Computed values

Task: estimate the r2SCAN+rVV10 result for BaSrCdSbP (Cmc2₁, No. 36).
Answer: minimum Cd–P interatomic distance 2.68 Å, minimum Sr–P interatomic distance 2.97 Å, minimum Cd–Sb interatomic distance 3.00 Å and minimum Ba–P interatomic distance 3.16 Å

Q: What does r²SCAN give for KLuCuS₃ (Cmcm, No. 63)?
A: The minimum Cu–S interatomic distance is 2.28 Å, the minimum Lu–S interatomic distance is 2.66 Å and the minimum K–S interatomic distance is 3.25 Å.

Q: What does r²SCAN give for ScTa₆Sn₆ (P6/mmm, No. 191)?
A: The smallest tantalum–tantalum separation d_min is 2.86 Å, the minimum Ta–Sn interatomic distance is 2.90 Å and the minimum Sc–Sn interatomic distance is 3.04 Å.

Task: estimate the r2SCAN+U result for Sr₂TaWO₆ (Fm-3m, No. 225).
Answer: minimum Ta–O interatomic distance 1.97 Å, minimum W–O interatomic distance 2.08 Å and minimum Sr–O interatomic distance 2.86 Å

Q: What does r²SCAN give for Hf₃Zr₄P₈ (C2/m, No. 12)?
A: The minimum Hf–P interatomic distance is 2.60 Å and the minimum Zr–P interatomic distance is 2.62 Å.

Q: What does r²SCAN give for ScNi₃Ge₂ (P6₃/mmc, No. 194)?
A: The minimum Ni–Ge interatomic distance is 2.31 Å, the smallest nickel–nickel separation d_min is 2.52 Å and the minimum Sc–Ge interatomic distance is 2.84 Å.

Task: estimate the r²SCAN result for La₂Mn₂C₂N (C2/m, No. 12).
Answer: minimum Mn–N interatomic distance 1.89 Å, minimum Mn–C interatomic distance 2.03 Å and minimum La–N interatomic distance 2.55 Å

Task: estimate the r²SCAN result for Rh₂CoAl (Fm-3m, No. 225).
Answer: minimum Rh–Al interatomic distance 2.57 Å and minimum Rh–Co interatomic distance 2.57 Å